At the r²SCAN+D3(BJ) level, triclinic ordered Ge0.5Si0.5O2 (space group P1) (P1 configuration, 25% heteroatomic pairs) (remark: doubtful: it includes the strain energy of another functional's geometry) shows an energy per atom referenced to the C2-ordered phase with 75% unlike pairs of -8.645 meV per atom.